First-principles data

[GGA-PBEsol] Y3PSb2 in P-3m1: second-order elastic constant C33 = 113.2 GPa, second-order elastic constant C44 = 63.74 GPa, Hill-averaged Poisson ratio = 0.258, v_L (polycrystal) = 4.765 km s⁻¹, S-wave velocity of the polycrystalline material = 2.720 km s⁻¹, elastic-constant Debye temperature T_D = 303.0 K
[r²SCANh] K2SnSeTe in P2_1/m: theoretical E_g = 1.43 eV
[r2SCAN meta-GGA] Cs2ThCl6 in Fm-3m: ΔE_f = -2.49 eV/atom [expt.: Cs2ThCl6 (P-3m1): formation enthalpy = -2.451 eV/atom (298 K, solution calorimetry)]
[HSE06+D3] Hf2Te3SCl4 in Cm: theoretical direct gap E_g,dir = 1.629 eV
[WC] Au7Si in Fm-3m: theoretical E_g = 0.00 eV
[PET-OMat-S (machine-learned potential)] MgLi2SiS4 in I-42m: second-order elastic constant C44 = 23.75 GPa, Hill-averaged Poisson ratio = 0.297, v_L (polycrystal) = 6.030 km s⁻¹, S-wave velocity of the polycrystalline material = 3.239 km s⁻¹, elastic-constant Debye temperature T_D = 394.6 K
[GGA-PBEsol] MgPb3Sn2Se6 in P3m1, -1% uniaxial strain along [11-20]: theoretical E_g = 0.00 eV
[PBEsol+U] DyPd2Pb in Fm-3m: density of states within about 0.2 eV of the Fermi energy = 2.194 states/eV per atom, average electron speed at the Fermi level = 1.382 10⁵ m/s, DOS spin polarization near E_F = -76.62 %, maximum local spin moment = 4.845 μ_B
[r2SCAN meta-GGA] EuZn in Pnma (remark: doubtful: it relaxed to a cell whose proportions differ from the given one's by over 8%): net spin moment = 3.80 μ_B/atom
[r2SCAN meta-GGA] cubic double perovskite Ba2UZnO6, +1.5% biaxial strain in the (001) plane: strain energy = 3.052 meV per atom, average of the two in-plane principal stresses (tension taken as positive) = 2.118 GPa
[r²SCAN+rVV10] Ba2RuBiO6 in Fm-3m (remark: not the ground state; doubtful: it includes the strain energy of another functional's geometry): ΔE_f = -2.15 eV/atom
[PBEsol+D3(BJ)] Cd4S2SeTe in P-4m2 (remark: doubtful: it includes the strain energy of another functional's geometry): ΔE_f = -0.47 eV/atom